Calculated properties

CaSn3 (space group Pm-3m, no. 221) / MACE-MPA-0 (machine-learned potential) / formation energy: -0.39 eV/atom; vs experimental value: formation enthalpy -180 kJ/mol